GGA-PBEsol predicts that monoclinic Hg6S2SeTe3 [C2/m] (on the lattice of Pb6S2SeTe3) has a theoretical band gap of 0.00 eV.
GGA-PBEsol gives rhombohedral W3Ti2Si2C7 [R3m] (+2% uniaxial strain along [0001]) a density of states within about 0.4 eV of the Fermi level of 0.410 states/eV per atom, an energy relative to the unstrained cell of 4.064 meV/atom and a uniaxial stress, positive in tension of 5.217 GPa.
GGA-PBEsol gives CsBe2I5 [C2] a static dielectric constant of 6.9.
GGA-PBEsol predicts that orthorhombic Ba2ScNbO6 [Amm2] (-3% biaxial strain in the (010) plane) (remark: doubtful) has an electron effective mass of 0.85 electron masses.
r2SCAN meta-GGA predicts that orthorhombic Sc4BiTe3 [Pmmm] has a density of 6.162 g/cm³, a mean distance to the nearest neighbour of 2.960 Å, a lattice constant a of 4.187 Å, a lattice constant b of 5.928 Å, a lattice constant c of 8.376 Å and a mean distance from the Te site to its 6 nearest neighbours of 2.962 Å.
EAM (force field) gives NiAu4Cu3 [Pmmm] (remark: doubtful: it relaxed to a cell whose proportions differ from the given one's by over 8%) a volume of 14.3 Å³ per atom.
GGA-PBEsol gives trigonal B4NP2Sb [P3m1] a formation energy of 0.13 eV per atom.
HSE06 hybrid DFT predicts that tetragonal PtPd2In [P4/mmm] (remark: doubtful: it includes the strain energy of another functional's geometry) has a formation energy of -0.58 eV per atom.
DFT-LDA predicts that monoclinic Hf2TaS5Te [Cm] has a theoretical band gap of 0.00 eV.
r2SCAN+rVV10 gives Ge3Bi2Te6 [R-3m] (+3.6% shear strain between [1-100] and [0001]) an electron effective mass of 0.13 electron masses.
r2SCAN meta-GGA predicts that cubic AsTe [Fm-3m] (+0.5% uniaxial strain along [001]) has a density of 6.518 g/cm³, a mean distance to the nearest neighbour of 2.949 Å, a shortest distance from As to its first shell of neighbours of 2.949 Å, a longest distance from As to its first shell of neighbours of 2.967 Å and a mean transverse strain of -0.094 %.
MACE-MPA-0 (machine-learned potential) gives orthorhombic Ti3Ag3Au [Cmcm] (Cmcm order with 44% unlike pairs) an energy relative to the Cmcm order with 56% unlike pairs of -10.09 meV/atom.